Simulation summary

Ta4NbMo5 (space group P4/mmm)
functional: LDA
DOS near E_F (about ±0.2 eV): 0.654 states/eV per atom

stannite Cu₂MnGeSe₄
functional: LDA
DOS near E_F (about ±0.2 eV): 0.167 states/eV per atom
spin polarization near E_F: 10.43 %
maximum local spin moment: 4.052 μB

TaMnNi₅Rh intermetallic (space group Pmmm)
functional: PBEsol
DOS near E_F (about ±0.2 eV): 0.765 states/eV per atom
spin polarization near E_F: 7.11 %
maximum local spin moment: 3.306 μB

ScHfPd₄Si₂ (scandium hafnium palladium silicide) (space group Amm2)
functional: r2SCAN
DOS near E_F (about ±0.2 eV): 0.420 states/eV per atom
G_H: 69.68 GPa
E_Hill: 183.8 GPa
Poisson's ratio (Hill): 0.319
aggregate compressional wave velocity V_P: 5.325 km s⁻¹
S-wave velocity of the polycrystalline material: 2.745 km s⁻¹